Calculated properties

compound & symmetry & functional & remark & energy of mixing ΔE$_{mix}$ (reference states: Sr$_{6}$S$_{5}$Se and Sr$_{6}$Te$_{5}$Se, both in space group C2/m) [meV atom⁻¹] \\
\hline
Sr$_{6}$Te$_{3}$S$_{2}$Se & C2 & BEEF-vdW & doubtful: it includes the strain energy of another functional's geometry & 36.70 \\